## Cs2NaAuF6 (I4/mmm), chlorine substituting for fluorine (ClF) (6-fold site), 1/18 substitution
DD-RSH-CAM results
remark: doubtful
calculated widest band gap in the vicinity of the Fermi level: 6.178 eV

## RuWO5 (Amm2)
DFT-PBEsol results
remark: without LO-TO splitting
highest phonon wavenumber at q = 0 (without LO–TO splitting): 902 cm-1

## Zr2Ni2GeSb (I-42d)
DFT-r2SCAN results
formation energy: -0.77 eV/atom

## 1T-PtS2, scandium substituting for platinum (ScPt), 1/9 substitution
rev-vdW-DF2 results
ΔE_sub: -2.65 eV

## Ag2P2O7 (C2/m)
mBEEF results
electronic density of states near the Fermi level (within about 0.4 eV): 0.295 states/eV per atom

## Ti2GeO6 (P42/mnm), (001) surface, 4.4 Å film
DFT-PBEsol results
electron affinity (EA): 3.80 eV

## Sr6ZrO8 (Fm-3m)
SOGGA11 results
cell volume per atom: 18.2 Å^3/atom

## Pt6PdAl (P4/mmm), neutral aluminum vacancy defect (VAl), 32-site supercell, all Δμ = 0 relative to the elemental phases
DFT-PBEsol results
remark: doubtful
defect formation enthalpy ΔHf: 3.67 eV

## Rh4Pt5Zn (P4/mmm), (110) surface, 7.7 Å film
DFT-PBEsol results
work function: 5.40 eV

## ScRh4(110) surface (I4/m), film 8.6 angstroms in thickness
SCAN+rVV10 results
electronic density of states near the Fermi level (within about 0.2 eV): 1.411 states/eV per atom

## Sr2Ag4SnGe3 (P-4m2), neutral germanium-on-silver antisite (GeAg) (site 3 of 3), supercell size: 30 atoms
DFT-PBEsol results
electronic density of states near the Fermi level (within about 0.4 eV): 0.382 states/eV per atom

## SrIrIn2Ga2 (Pmma), neutral iridium interstitial (Ir(i)), supercell size: 24 atoms
DFT-r2SCAN results
electronic density of states near the Fermi level (within about 0.4 eV): 0.186 states/eV per atom